DFT results

wurtzite-kesterite Cu₂ZnSiS₄, -4.5% biaxial strain parallel to (001), zero out-of-plane strain
functional: PBEsol
calculated energy gap: 1.86 eV
experiment: unstrained Cu2ZnSiS4 (phase not stated): optical gap 3.25 eV (300 K, unpolarized light, optical absorption)

triclinic Zn₂In₂GaGe (space group P1̄), P1̄ configuration, 67% heteroatomic pairs
functional: PBEsol
atomic volume: 19.5 Å^3/atom

triclinic S (space group P1̄), at p = 0.5 GPa
functional: r²SCAN+D3(BJ)
remark: doubtful
CBM effective mass: 1.05 m0

Cs2CuAsCl6 (space group Fm-3m)
functional: r2SCAN
E_f: -1.38 eV atom⁻¹

cubic NCl (space group Fm3̄m)
functional: LDA
remark: doubtful: it includes the strain energy of another functional's geometry
energy relative to the P1̄ phase: 2063 meV per atom

tetragonal Cs₃RbS₂ (space group P4̄m2)
functional: PBEsol
atomic volume: 41.6 Å^3/atom

monoclinic C₆H₂Cl₂O₄ (space group P2₁/c)
functional: HSE06+D3(BJ)
calculated direct gap Eg,dir: 1.866 eV

tetragonal PbS (space group I4/mmm)
functional: rev-vdW-DF2
remark: doubtful: two programs disagree under rev-vdW-DF2
bulk modulus K: 57 GPa
experiment: PbS (galena, Fm-3m): bulk modulus 59.3 GPa (single crystal, 298 K, from single-crystal elastic constants)

tetragonal Fe₂Ni₉As (space group P4/mmm)
functional: PET-OMat-S (machine-learned potential)
E_f: -0.10 eV atom⁻¹

monoclinic MnPdSeS₃ (space group Cm)
functional: r²SCAN+rVV10
largest on-site spin moment: 3.180 μ_B

monoclinic NiAgCu₆ (space group P2/m)
functional: PBEsol
calculated energy gap: 0.00 eV

rhombohedral Ga₃AlPSb₃ (space group R3m), (0001) plane strained biaxially by +1%
functional: PBEsol
atomic volume: 27.0 Å^3/atom